DFT results

At the HSE06 level, P21/c ZrO2 with 3.12% of the cations replaced by Sr and 6.25% by Ta (σ = 0, single SQS configuration, Zr29Ta2SrO64) (remark: not checked against measurements) shows a theoretical bandgap energy (counting any defect levels) of 5.15 eV.